DFT results

crystal, case, method, remark, γ_surf (mean of both faces) [J m⁻²], excess energy over the monoclinic bulk crystal (space group P21/c) [meV per cation], energy relative to the most stable structure found for this film [meV per cation], vacuum level on the side the polarization points toward minus that on the opposite side [eV]
free-standing (100) slab of polar orthorhombic (Pca21) Hf0.5Zr0.5O2 with 6 cation layers, "polar c axis, layer-by-layer Hf/Zr ordering, no adsorbates", r2SCAN+rVV10, not checked against measurements; it may have no barrier to the lower form; only metastable, 1.87, 535.8, 12, -0.20